| Crystal | Symmetry | Case | Method | Remark | Result | experiment |
|---|---|---|---|---|---|---|
| YAgHfS4 | Imma | (001) surface, ending in Hf2S4 over Ag, from the bulk band edges | r2SCAN | - | CBM depth below vacuum 4.82 eV | - |
| ordered Hf$_{0.5}$Zr$_{0.5}$O$_{2}$ | Pc, No. 7 | complex formed by an O vacancy defect and a Hf vacancy defect, an ordered alloy | r2SCAN | v_Hf–v_O(-4) may not be converged | charge-state transition level (-4/-3) referenced to the VBM 4.52 eV | - |
| BaGeSiS$_{4}$ | P2$_{1}$/m, No. 11 | Ge vacancy defect, in the growth that favours it most | r2SCAN+rVV10 with HSE06 band edges | - | charge-state +2 formation energy (E$_{F}$ at the VB maximum) 0.57 eV; charge-state +1 formation energy (E$_{F}$ at the VB maximum) 1.76 eV; charge-state 0 formation energy (E$_{F}$ at the VB maximum) 1.99 eV; charge-state -1 formation energy (E$_{F}$ at the VB maximum) 3.39 eV; charge-state -2 formation energy (E$_{F}$ at the VB maximum) 4.46 eV | - |
| (211) La$_{3}$Bi$_{5}$O$_{12}$ surface | I$\bar{4}$3m, No. 217 | top layer 2 La, then Bi$_{2}$O$_{4}$, from the bulk band edges | HSE06 | - | CBM depth below vacuum 1.97 eV | - |
| (100) ordered ZnTe$_{0.8}$S$_{0.2}$ surface | Imm2, No. 44 | top layer Zn$_{5}$Te$_{4}$S, then Zn$_{5}$Te$_{4}$S, from the bulk band edges | r2SCAN+rVV10 | - | valence band maximum below the vacuum level 5.28 eV | - |
| Ca$_{4}$Nb$_{2}$O$_{9}$ | P2$_{1}$/c, No. 14 | O vacancy defect, site 4e at 0.15 0.67 0.6 | r2SCAN with HSE06 band edges | further charges may be stable; By its imaginary polar vibration the perfect crystal would distort at 0 K, and these numbers are for the undistorted form | number of unpaired electrons per defect of charge +2 0.00; number of unpaired electrons per defect of charge +1 1 | - |
| BiNi2Te2 | R-3m | - | r2SCAN+rVV10 | - | exfoliation energy per unit area 41.3 meV/Å²; per-atom exfoliation energy 107 meV atom⁻¹; monolayer density of states at the Fermi level 1.16 per eV per atom; Φ$_{monolayer}$ 4.94 eV; layer thickness d (between outermost atomic centres) 5.77 Å | - |
| (100) ramsdellite titanium(IV) oxide surface | - | top layer O, then Ti | r2SCAN | - | surface energy 0.65 J m-2 | TiO2 (rutile, P42/mnm): mean surface energy = 2.2 J/m² (calorimetry) |
| parawollastonite (CaSiO3) | P21/c | Ca vacancy, site 4e at 0.03 0.12 0.25, in the growth that favours it most | r2SCAN with HSE06 band edges | - | defect formation energy E^f for a mid-gap Fermi level 1.47 eV | - |
| V3Au2 | I4/mmm | (001) surface, ending in Au over V | r2SCAN | - | sphere-integrated magnetic moment of the topmost vanadium atoms 1.75 Bohr magnetons | - |
| monoclinic ZrO2 | P21/c | interstitial Ti | DD-RSH-CAM | - | charge-state transition level (-2/-1) referenced to the VBM 5.87 eV; charge-state transition level (-2/-1) under the CBM 0.40 eV | - |
| In$_{0.933}$Sc$_{0.067}$N | P6$_{3}$mc, No. 186 | substitutionally disordered alloy | HSE06 | - | computed band gap 1.03 eV | - |
| CsSmZnTe3 | Cmcm | (001) surface, ending in half a plane of CsZnTe over Te, from the bulk band edges | HSE06 | 4f levels left out | valence band maximum below the vacuum level 4.79 eV | - |
| (0001) MgCr$_{6}$P$_{4}$ surface | P$\bar{6}$m2, No. 187 | top layer Cr$_{3}$P$_{3}$, then MgCr$_{3}$P | r2SCAN | - | work function Φ 4.62 eV | - |
| tantalum dioxide chloride | Cmcm, No. 63 | - | r2SCAN+rVV10 | - | exfoliation energy per unit area 15.7 meV/Å²; per-atom exfoliation energy 27 meV atom⁻¹; monolayer ionization energy 8.48 eV; single-layer electron affinity 5.59 eV | - |
| FeAl3 | P42/mnm | Ge on Al's site, site 8j at 0.34 0.34 0.26, in the growth that favours it most | r2SCAN with HSE06 band edges | further charges may be stable | defect formation energy E^f for a mid-gap Fermi level 0.12 eV | - |